DFT results

ZrCrCuSe4 (space group P4122, #91), double counting: fixed, bands: pbesol, kelvin: 600 by PBEsol+DMFT at 600 K with a fixed double counting => magnetic-ion contribution to the states at the poorer edge of the DMFT gap (0 if there is no gap or a wide band sets it) 8 %
Fe5Cu2Li5O12 (space group C2, #5) by r2SCAN => net magnetic moment μ 0.12 μB per atom
MoV3O6 (space group R3, #146) by r²SCAN+U+rVV10 => computed smallest direct gap 0.80 eV
In2CdSiAs4 (space group I-42m, #121) by r2SCAN => mass density 5.31 g/cm^3, E_hull (compound itself excluded from the hull) 5 meV/atom, crystal binding energy relative to isolated atoms 3.04 eV per atom
AlFe3Sc2 (space group P63/mmc, #194), (10-11) slab by r2SCAN => E_vac − EF 3.30 eV
BaNi12B6 (space group R-3m) by r2SCAN => formation enthalpy -0.32 eV per atom
V2OF5 (space group P1, #1) by HSE06 => largest atomic magnetic moment 1.51 Bohr magnetons, saturation magnetisation μ_0M_s 0.00 T, lowest energy among non-FM spin configurations, referenced to FM -2 meV per magnetic atom
Sr2MnZrO6 (space group I4/m) by r²SCAN+U => formation enthalpy -3.12 eV per atom
Ba3As2O6 (space group P-1, #2) by diffusion Monte Carlo on cohesion (with LDA's fixed nodes, against r²SCAN) => cohesive energy correction ΔE_coh from diffusion quantum Monte Carlo -0.04 eV per atom
Fe5Ti (space group Cmmm, #65) by r2SCAN => net magnetic moment μ 1.74 μB per atom
BiMn2O6P (space group Pnma, #62) by HSE06 => HSE06 band gap reduction on ferromagnetic spin alignment 0.37 eV, Eg (HSE06, FM) 3.00 eV
NbScSi (space group Pnma, #62) by r2SCAN => bulk modulus K 124 GPa
LiSb3O4Cl2 (space group Amm2, #38) by r²SCANh => cell volume per atom 16.4 Å3/atom
VHfF6 (space group Fm-3m, #225) by PET-OMat corrected by r²SCAN => thermal expansion anisotropy (α_max − α_min along the cell axes) from 300 K to 800 K in MD with a DFT-corrected potential 0.0 10⁻⁶/K
AlNi3Sc3 (space group Cmcm, #63), (0 1 0) slab, nonmagnetic calculation by r2SCAN => E_vac − EF 2.71 eV
copper tantalum telluride (Cu3TaTe4) (space group P-43m, #215) by r2SCAN => net magnetic moment μ 0.00 μB per atom
GaCuSiSe4 (space group I-4, #82) by r²SCAN+rVV10 => formation enthalpy -0.54 eV per atom
ZrMgN2 (space group I41/amd, #141) by diffusion Monte Carlo on cohesion (with LDA's fixed nodes, against r²SCAN) => cohesive energy correction ΔE_coh from diffusion quantum Monte Carlo 0.04 eV per atom
SrLi4As2 (space group R-3m, #166) by r²SCAN+rVV10 => formation enthalpy -1.00 eV per atom
Zn9Cu2Ca (space group I41/amd, #141), (0 0 1) slab by r2SCAN => specific surface energy 1.26 J/m2
MgCaBaP2 (space group Cmc21, #36), (0 0 1) slab by r²SCAN+rVV10 (remark: may be polar) => specific surface energy 0.82 J/m2
GaMn5 (space group Cmmm, #65), (1 1 1) slab by r2SCAN => specific surface energy 1.66 J/m2
VNiNa2F7 (space group Imma, #74) by r²SCAN+U => cell volume per atom 12.5 Å3/atom
iridium trioxide (IrO3) (space group R-3c, #167) by r2SCAN => mass density 9.37 g/cm^3, E_hull (compound itself excluded from the hull) 110 meV/atom, crystal binding energy relative to isolated atoms 4.52 eV per atom, electronic density of states at the Fermi level N(EF) 0.44 per eV per atom
SnTiCa2Si2O10 (space group P-1, #2) by r²SCAN+rVV10 => computed VBM–CBM gap 3.72 eV
C15 Fe2Zr (space group Fd-3m, #227) by r2SCAN => formation enthalpy -0.20 eV per atom; vs observed: formation enthalpy -75 kJ/mol, or -0.26 eV/atom
FeCuBi2O6 (space group R3, #146) by r²SCAN+U (remark: not an altermagnet) => current spin polarization along the optimal direction 0.00 %, max. AM spin splitting 0.00 eV, average AM spin splitting 0.000 eV
Al9Rh3Y2 (space group Cmcm, #63) by r2SCAN => mass density 5.23 g/cm^3, E_hull (compound itself excluded from the hull) -101 meV/atom, crystal binding energy relative to isolated atoms 4.96 eV per atom, electronic density of states at the Fermi level N(EF) 0.33 per eV per atom
GaMgAgSe3 (space group C2221, #20) by r²SCAN+rVV10 => rigidity modulus 17 GPa, Young's modulus E 47 GPa
In2SbAs (space group P-4m2), (110) surface by r²SCAN+rVV10 => specific surface energy 0.71 J/m2
rutile-type iridium dioxide by r2SCAN => mass density 11.70 g/cm^3, crystal binding energy relative to isolated atoms 5.22 eV per atom, electronic density of states at the Fermi level N(EF) 0.469 per eV per atom; vs observed: density 11.7 g/cm³ (tetragonal, 298 K), cohesive energy 4.6736 eV per atom (tetragonal, 0 K)
2H-molybdenum ditelluride (space group P63/mmc, #194), (0001) slab by r²SCAN+rVV10 => valence band maximum below the vacuum level 5.05 eV; vs observed: ionisation energy 4.9 eV ((0001) face, photoemission)